{"formula": "Co", "sg": "#225", "case": "in tension along [110], other stresses relaxed", "xc": "PBEsol", "remark": "past the first instability in PBEsol", "bond length d of the most stretched Co–Co pair at a tensile strain of 6.2% [Å]": 2.606, "bond length d of the most stretched Co–Co pair at a tensile strain of 7.5% [Å]": 2.636, "bond length d of the most stretched Co–Co pair at a tensile strain of 8.6% [Å]": 2.663, "bond length d of the most stretched Co–Co pair at a tensile strain of 10% [Å]": 2.698, "bond length d of the most stretched Co–Co pair at a tensile strain of 12.5% [Å]": 2.759}